Calculated properties

RPBE predicts that the (112̄0) surface plane of Hg₂SSe [P3m1, trigonal] (film thickness 4.3 Å) (remark: doubtful: it includes the strain energy of another functional's geometry) has a surface energy of 0.05 J/m2.
PBEsol gives a nanosheet of Ga₂TeSe (remark: doubtful) an electron affinity of 3.83 eV.
PBE predicts that the (110) surface plane of rock-salt LiCl [Fm3̄m, cubic] (film thickness 14.3 Å) has an electron affinity of 1.59 eV.
mBJ gives Si2As2O [Cmc21] a calculated band gap of 1.65 eV.